## WMoO<sub>6</sub> (Amm2, #38)
GGA-PBEsol results
longest Mo–X distance (X = first-shell neighbor): 1.885 Å